Q: What does DFT (PBE) give for a sheet of NbS2?
A: The lowest zone-centre optic mode frequency (negative when imaginary) is 204.2 cm-1.

Q: What does DFT (PBEsol) give for trigonal AlInN3Y (space group P3m1)?
A: The lowest zone-centre optic mode frequency (negative when imaginary) is 105.6 cm-1, the mean electronic dielectric constant ε_∞ is 8.358 and the long-wavelength index of refraction (isotropic average) is 2.891.

Task: estimate the SevenNet-0 (machine-learned potential) result for Ga3PAs2 (space group P3m1).
Answer: lowest zone-centre optic mode frequency (negative when imaginary) 58.55 cm-1

Q: What does DFT (PBEsol) give for trigonal AlAs2In (space group P-3m1) (lattice fixed to that of GaAlAs2)?
A: The lowest zone-centre optic mode frequency (negative when imaginary) is 113.9 cm-1.

Task: estimate the DFT (PBE) result for LaAgAl3 (space group I4mm).
Answer: lowest zone-centre optic mode frequency (negative when imaginary) 88.63 cm-1

Q: What does SevenNet-0 (machine-learned potential) give for LaFeSi (space group P4/nmm) (-3% uniaxial strain along [001])?
A: The lowest zone-centre optic mode frequency (negative when imaginary) is 71.76 cm-1.

Task: estimate the GFN1-xTB (tight binding) result for a sheet of tungsten disulfide.
Answer: lowest zone-centre optic mode frequency (negative when imaginary) 308.4 cm-1

Q: What does SevenNet-0 (machine-learned potential) give for cubic Mn4NbTa (space group F-43m)?
A: The lowest zone-centre optic mode frequency (negative when imaginary) is 42.90 cm-1.